Simulation summary

Compound	Space group	Case	Method	Result
Ta2W3Mo2	-	(10-11) film, thickness t ≈ 11 Å (ordered-cell indices), Al substitution at the outermost Ta sites	PBEsol	avg. NN distance r_NN 2.641 Å; thickness excluding van der Waals radii 10.45 Å; substituent–host nearest-neighbor distance in the film 2.592 Å
CsTlZn2Sb2	P-3m1	(11-20) surface, 9.0 Å film	HSE06	avg. NN distance r_NN 2.872 Å; film thickness (nucleus to nucleus) 8.121 Å; shortest interatomic distance 2.498 Å
BaRh4Sn6(001)	I-42m, no. 121	d_slab = 14.4 Å	r2SCAN	avg. NN distance r_NN 2.673 Å; film thickness (nucleus to nucleus) 13.72 Å; shortest interatomic distance 2.555 Å
Ti3Fe2Al	P4/mmm	(101) surface, 11.1 Å film	r2SCAN	avg. NN distance r_NN 2.494 Å; film thickness (nucleus to nucleus) 9.745 Å; shortest interatomic distance 2.275 Å
BiSO3F(001)	P21/m, no. 11	d_slab = 12.9 Å	PBEsol	avg. NN distance r_NN 1.780 Å; film thickness (nucleus to nucleus) 12.07 Å; shortest interatomic distance 1.458 Å
AgCd2AlS4(100)	I-42m, no. 121	d_slab = 8.6 Å	HSE06	avg. NN distance r_NN 2.320 Å; film thickness (nucleus to nucleus) 8.876 Å; shortest interatomic distance 2.194 Å
CaPbO3	Pnma	(100) surface, 5.9 Å film	HSE06	avg. NN distance r_NN 2.109 Å; film thickness (nucleus to nucleus) 4.881 Å; shortest interatomic distance 2.018 Å
ZrTeSe4	C2/m	sheet, 2 layers	HSE06+D3	avg. NN distance r_NN 2.707 Å; thickness excluding van der Waals radii 9.456 Å; average interlayer spacing 6.288 Å
Co5Pt6Cu(010)	Cmmm, no. 65	d_slab = 17.1 Å	PBEsol	avg. NN distance r_NN 2.571 Å; film thickness (nucleus to nucleus) 15.14 Å; shortest interatomic distance 2.508 Å
Fe2Ge(10-10)	P-62m, no. 189	d_slab = 22.8 Å	r2SCAN	avg. NN distance r_NN 2.423 Å; film thickness (nucleus to nucleus) 21.57 Å; shortest interatomic distance 2.337 Å
AgCuIn2S4	I-42m	(100) surface, 5.6 Å film	r2SCAN	avg. NN distance r_NN 2.319 Å; film thickness (nucleus to nucleus) 6.513 Å; shortest interatomic distance 2.126 Å
TiAgAl2(110)	P4mm, no. 99	d_slab = 4.2 Å	r2SCAN	avg. NN distance r_NN 2.695 Å; film thickness (nucleus to nucleus) 2.496 Å; shortest interatomic distance 2.685 Å
TaRh2Al	-	(110) film, about 10 Å thick, with tin in place of the outermost aluminum	PBEsol	avg. NN distance r_NN 2.597 Å; thickness excluding van der Waals radii 9.127 Å; substituent–host nearest-neighbor distance in the film 2.698 Å
RbZnI3(001)	C2/m, no. 12	d_slab = 5.8 Å	HSE06	avg. NN distance r_NN 2.821 Å; film thickness (nucleus to nucleus) 3.184 Å; shortest interatomic distance 2.572 Å
Co2NiAl4	R3m	(11-20) surface, 6.8 Å film	r2SCAN	avg. NN distance r_NN 2.415 Å; film thickness (nucleus to nucleus) 5.686 Å; shortest interatomic distance 2.316 Å
Ca2Zn3(100)	Immm, no. 71	d_slab = 4.4 Å	r2SCAN	avg. NN distance r_NN 2.735 Å; film thickness (nucleus to nucleus) 2.401 Å; shortest interatomic distance 2.446 Å